DFT results

LAK on r2SCAN geometries predicts that an O atom (neighbours Ga at 1.84 Å (which has 3 O), Zn at 1.97 Å (4 O), In at 2.07 Å (5 O); 2.83 Å from the defect) at an O vacancy (charge +1; the missing O was bonded to 1 In, 1 Ga and 1 Zn; nearest metals Ga at 1.6 Å, Zn at 2.4 Å, In at 3.3 Å, Zn at 3.3 Å and Zn at 3.4 Å) in amorphous InGaZnO4 of low density (5.24 g/cm³) (remark: a learned potential made the glass; this form is never the stable one in HSE06) has a s-orbital spin population in the atom's PAW sphere of 0.006 electrons and a p contribution to the atom's net spin in its projector augmented-wave (PAW) sphere of 0.065 electrons.